A two-dimensional crystal of ordered Zr0.25Ti0.75Te2 (space group R-3m, rhombohedral) (3 layers) was studied in rVV10 (remark: doubtful), where its electronic DOS in a window of about ±0.2 eV centered on the Fermi energy equals 0.388 states/eV per atom. Within BEEF-vdW, a (100) film of ScNiSn (about 10 Å thick, with Si for the outermost Sn) is found to have an electronic DOS in a window of about ±0.2 eV centered on the Fermi energy of 0.588 states/eV per atom. Within r²SCAN, the ordered In0.25Ga0.75 (100) surface (space group I4/mmm, tetragonal) (6.1 Å film) (remark: doubtful) is found to have an electronic DOS in a window of about ±0.2 eV centered on the Fermi energy of 0.372 states/eV per atom. Within DFT-LDA, the (010) surface of FeNi5 (space group Cmmm) (10.4 Å film) is found to have an electronic DOS in a window of about ±0.2 eV centered on the Fermi energy of 1.042 states/eV per atom and a largest atomic spin magnetic moment of 2.739 μB. the RuRh2Pt (100) surface (space group I-4m2, tetragonal) (5.7 Å film) was studied in r²SCAN, where its electronic DOS in a window of about ±0.2 eV centered on the Fermi energy equals 1.416 states/eV per atom. Within r²SCAN, a (100)-oriented slab of Ca2Ir2In (about 10 Å thick (on the ordered crystal's own axes)) is found to have an electronic DOS in a window of about ±0.2 eV centered on the Fermi energy of 0.458 states/eV per atom. the TiAuAl (11-20) surface (space group P6_3/mmc, hexagonal) (4.4 Å film) was studied in GGA-PBEsol, where its electronic DOS in a window of about ±0.2 eV centered on the Fermi energy equals 1.248 states/eV per atom. Within GGA-PBEsol, the YScIr (10-10) surface (space group P-62m, hexagonal) (6.1 Å film) is found to have an electronic DOS in a window of about ±0.2 eV centered on the Fermi energy of 1.197 states/eV per atom. the Ta3Mo (100) surface (space group C2/m, monoclinic) (9.2 Å film) was studied in r²SCAN, where its electronic DOS in a window of about ±0.2 eV centered on the Fermi energy equals 0.881 states/eV per atom. A (110)-oriented slab of TiPt (about 8 Å thick) was studied in r²SCAN, where its electronic DOS in a window of about ±0.2 eV centered on the Fermi energy equals 0.739 states/eV per atom. the Ga2Al3O8 (110) surface (space group C2/m, monoclinic) (14.5 Å film) was studied in r²SCAN+rVV10, where its electronic DOS in a window of about ±0.2 eV centered on the Fermi energy equals 0.436 states/eV per atom. the Ag3Cu4 (100) surface (space group I4/mmm, tetragonal) (7.1 Å film) was studied in r²SCAN, where its electronic DOS in a window of about ±0.2 eV centered on the Fermi energy equals 0.333 states/eV per atom.